DFT results

Within r2SCAN+rVV10, triclinic Br4HgTc (space group P-1, No. 2) is found to have a calculated bandgap energy of 0.76 eV.
A substitutionally disordered alloy of MoS1.767Te0.233 (space group P63/mmc, No. 194) was studied in HSE06, where its calculated bandgap energy equals 1.49 eV.
Within HSE06, a substitutionally disordered alloy of Bi1.467As0.533Te3 (space group R-3m, No. 166) is found to have a calculated bandgap energy of 0.83 eV.
Within r2SCAN+rVV10, triclinic Sr(ClO4)2·4H2O (space group P-1, No. 2) is found to have a calculated bandgap energy of 6.38 eV.
A substitutionally disordered alloy of IrAs0.75P2.25 (space group Im-3, No. 204) was studied in HSE06, where its calculated bandgap energy equals 0.75 eV.
A substitutionally disordered alloy of Ni0.917Mg0.083Ta2O6 (space group P42/mnm, No. 136) was studied in HSE06, where its calculated bandgap energy equals 4.42 eV.
Within r2SCAN+rVV10, rhombohedral Ag3Br8Pu (space group R-3m, No. 166) is found to have a calculated bandgap energy of 0.00 eV.
Within HSE06, a substitutionally disordered alloy of Ni0.667Co2.333V2O8 (space group Cmce, No. 64) is found to have a calculated bandgap energy of 3.26 eV.
A substitutionally disordered alloy of Cd0.625Zn0.375GeAs2 (space group I-42d, No. 122) was studied in HSE06, where its calculated bandgap energy equals 0.71 eV.
Within r2SCAN+rVV10, orthorhombic AlCs2LiP2 (space group Ibam, No. 72) is found to have a calculated bandgap energy of 1.76 eV.
BaNiZn (space group P4/nmm) was studied in r2SCAN+rVV10, where its calculated bandgap energy equals 0.00 eV.
Within HSE06, a random alloy of CaV0.5Fe0.5O3 (space group Pnma) is found to have a calculated bandgap energy of 1.87 eV.
Within HSE06, a substitutionally disordered alloy of Sc0.5Y0.5AlO3 (space group Pnma, No. 62) is found to have a calculated bandgap energy of 6.59 eV.
A random alloy of HfSe1.125S1.875 (space group P21/m) was studied in HSE06, where its calculated bandgap energy equals 1.69 eV.
A substitutionally disordered alloy of ZnSn0.25Ge0.75As2 (space group I-42d, No. 122) was studied in HSE06, where its calculated bandgap energy equals 0.98 eV.
A random alloy of CuBS0.5Se1.5 (space group I-42d) was studied in HSE06, where its calculated bandgap energy equals 2.39 eV.